Computed values

bare Si(100) in the p(2×2) buckled-dimer reconstruction, Si atom (in SiH3; bonded to 3 H, and to Si of the surface) of reacted SiH3(NEt2) (split into SiH3 (on Si) and C4H10N (on Si)), surface coverage 0.85 nm⁻² / r2SCAN on r2SCAN+rVV10 geometries (remark: other products may be lower) / ground-state partial charge on Si from Bader analysis 1.94 e / Si Bader charge (core-hole state, incl. hole charge) 0.84 e / Bader electrons gained by the adsorbate upon core-hole creation (overestimates the charge transfer) 0.86